crystal	symmetry	case	method	remark	result	measured
Sc2Cu3AgAl6	P-6m2, #187	-	PET-OMAD-S (machine-learned potential)	-	shear modulus (Hill average) 63.17 GPa; Young's modulus (Hill average) 156.8 GPa; highest zone-centre vibration of the computed cell 497.4 cm⁻¹; energy of mixing from ScCu2Al3 and ScAg2Al3 in the P6/mmm structure 6.744 meV/atom; Poisson's ratio (Hill average) 0.241; longitudinal speed of sound in a polycrystal 6.243 km/s	-
Sn2SiTe3S	Cm, #8	-	B3LYP	-	theoretical band gap 1.81 eV	-
Tl2Pt2O7 pyrochlore	-	gallium replacing thallium, 1 in 8	MACE-MPA-0 (machine-learned potential)	-	substitution energy -1.90 eV	-
hafnon (hafnium silicate)	-	copper replacing hafnium, 1 in 8	r2SCAN	-	substitution energy 13.76 eV	-
PdNi6	I4/mmm, #139	gold replacing nickel (site 2 of 3), 1 in 30	r2SCAN	-	substitution energy 0.48 eV	-
Ga7P2As3Sb2	P1, #1	cadmium replacing gallium (site 7 of 7), 1 in 14	MACE-MPA-0 (machine-learned potential)	-	substitution energy 0.55 eV	-
ordered Ge0.8Si0.2	Cm, #8	tin replacing silicon (site 2 of 2), 1 in 6	r²SCAN+SOC	doubtful: it includes the strain energy of another functional's geometry	substitution energy 0.26 eV	-
ScCo6Ge4Si2 (10-11)	P6/mmm, #191	7.4 Å film	r2SCAN	-	density of states within about 0.2 eV of the Fermi level 0.754 states/eV per atom	-
hafnium disilicide (11-20)	P6_222, #180	10.6 Å film	LDA	-	work function 3.46 eV	HfSi2 (Cmcm): work function = 4.51 eV (298 K)
Ta8CuAuAlGa	P422, #89	-	PBEsol	-	density of states within about 0.4 eV of the Fermi level 0.682 states/eV per atom; energy of mixing from Ta8CuAuGa2 and Ta8CuAuAl2 in the P422 structure 10.71 meV/atom	-
TiNb5Al2C4	P3m1, #156	-	vdW-DF-cx	-	density of states within about 0.4 eV of the Fermi level 0.322 states/eV per atom	-
ordered BaMg2Sn1.5Ge0.5	P-4m2, #115	neutral tin vacancy defect (5-fold site), 30-atom cell, from the pure elements	MACE-MPA-0 (machine-learned potential)	-	formation energy 2.01 eV	-
anatase titanium dioxide	-	scandium replacing titanium, 1 in 10	vdW-DF3-opt1	-	theoretical widest gap near the Fermi level 2.254 eV; theoretical gap between filled and empty levels 0.000 eV	undoped TiO2 (anatase, I41/amd): band gap = 3.23 eV
WRh3	P6_3/mmc, #194	ruthenium replacing rhodium, 1 in 18	PET-OMat-S (machine-learned potential)	-	substitution energy 0.19 eV	-
L12 Ni3Sn	Pm-3m	(111) surface, 6.4 Å film	PBEsol	-	density of states within about 0.2 eV of the Fermi level 1.348 states/eV per atom	-
BaSr2Te2S	C2/c, #15	-	HSE06	-	theoretical band gap 2.46 eV	-
In5Sn6	C2/m, #12	-	r2SCAN	-	theoretical band gap 0.00 eV	-
niobium nitride	P-62m, #189	neutral niobium vacancy defect (3-fold site), 36-atom cell	LDA	-	density of states within about 0.4 eV of the Fermi level 0.234 states/eV per atom	-
Ti6FeIn2	P-62m, #189	neutral titanium vacancy defect (13-fold site), 27-atom cell	HSE06	-	density of states within about 0.4 eV of the Fermi level 0.651 states/eV per atom	-
PdZnF6	R-3	(11-20) surface, 10.0 Å film	r²SCAN+D3(BJ)	-	surface energy 0.90 J/m2	-
TaPdNiTe3	-	neutral tantalum vacancy defect in a sheet, 36-atom cell	PBEsol	-	work function 4.61 eV	-
Ta2PdC	R-3m, #166	neutral nitrogen interstitial, 28-atom cell	HISS	-	density of states within about 0.4 eV of the Fermi level 0.390 states/eV per atom	-
Ni2AuCu (1 0 0)	I-4m2, #119	5.5 Å film	r2SCAN	doubtful	surface energy 1.86 J/m2	-
Sc2Pd3Au4	C2/m, #12	-	HSE12	-	volume 16.9 Å³/atom	-